Calculated properties

Ta3NbMn2 (P4/mmm) | DFT (PBEsol) | V/N: 15.1 Å3/atom
Mg2Sc2Au2AgZn (P-4m2), neutral Ag-on-Au antisite (site 2 of 2), 32-atom cell | HSE06 hybrid DFT | N(E) within ~0.4 eV of E_F: 0.437 states/eV per atom
12R-Ba4ZrRu3O12 | r2SCAN meta-GGA | formation enthalpy: -2.44 eV/atom
calcium manganese antimonide (CaMnSb2) (P4/nmm, tetragonal), (100)-oriented surface, d_slab = 6.4 Å | r2SCAN meta-GGA (remark: not the ground state) | magnetic moment: 0.67 μ_B/atom
magnesium actinium rhenium oxide (MgAcReO6) (P312, trigonal), (11-20)-oriented surface, d_slab = 5.2 Å | HSEsol | E_vac − E_VBM: 7.21 eV
Ba2 H2 S1 (P-3m1, trigonal) | PET-OMAD-S (machine-learned potential) (remark: without LO-TO splitting) | highest-frequency Γ mode without LO–TO splitting: 721 cm-1
Rb2LiAlF6 (P-3m1), In substituting for Al, 1 in 6 | r2SCAN+D3(BJ) | substitution energy: 4.98 eV
Rh-Ni-Al compound Rh2NiAl (Fm-3m, cubic), (110)-oriented surface, d_slab = 4.2 Å | r2SCAN+SOC | N(E) within ~0.2 eV of E_F: 0.672 states/eV per atom | largest local magnetic moment (spin contribution): 1.094 Bohr magnetons | maximum on-site orbital magnetic moment (absolute value): 0.072 Bohr magnetons
Ge1 Pb3 Se4 (C2/m, monoclinic) | rVV10 | shear modulus (VRH average): 13.04 GPa | VRH-averaged elastic modulus E: 33.62 GPa | Poisson's ratio (Hill): 0.289
zirconium tin sulfide (Zr2Sn3S10) (P-3m1, trigonal), Bi substitutional on Sn (site 2 of 2), substitution level 1/9 | HSE06+D3(BJ) (remark: doubtful) | total spin moment m_s of the cell: 0.500 Bohr magnetons | largest local magnetic moment (spin contribution): 0.049 Bohr magnetons
rubidium potassium magnesium hydride (RbKMgH4) (I4mm, tetragonal), (100)-oriented surface, d_slab = 4.1 Å | r2SCAN+rVV10 | electron affinity (EA): 0.42 eV
sodium iridium lead oxide (NaIrPb2O6) (R3, rhombohedral), In substitutional on Pb (site 1 of 2), substitution level 1/6 | HSE06 hybrid DFT | N(E) within ~0.4 eV of E_F: 0.350 states/eV per atom
Au8CuIn2 (Immm) | DFT (PBEsol) | N(E) within ~0.4 eV of E_F: 0.323 states/eV per atom
VAu (P21/m) | DFT (PBEsol) | unit-cell parameter a: 2.732 Å | b-axis length: 2.743 Å | lattice constant c: 8.082 Å | calculated density: 13.61 g/cm3 | mean NN distance: 2.601 Å | conventional unit-cell parameter β: 92.78 degrees
strontium calcium iodide (SrCaI4) (P2/m, monoclinic), freestanding sheet, number of layers: 1 | rev-vdW-DF2 | electron affinity (EA): 2.90 eV
vanadium monosulfide (P-6m2, hexagonal), neutral H interstitial defect, S-rich limit, 36-atom supercell | DFT (PBEsol) | formation energy E_f: 0.45 eV